formula & space group & method & result \\
\hline
vacancy-ordered double perovskite PdCs$_2$I$_6$ & - & r²SCAN+rVV10 & mean force-constant self-term for Cs 23 N/m; mean force-constant self-term for Pd 190 N/m; mean force-constant self-term for I 50 N/m \\
WZn$_2$CaN$_4$ & Pmn2$_1$, orthorhombic & r²SCAN & largest phonon frequency in the Brillouin zone 914 cm-1; frequency of the uppermost LO branch as q → 0 914 cm-1; average phonon frequency 359 cm-1; Debye characteristic temperature from the first moment of the phonon spectrum 689 K; largest phonon band gap 157 cm-1; zero-point vibrational energy (ZPVE) 66.8 meV/atom \\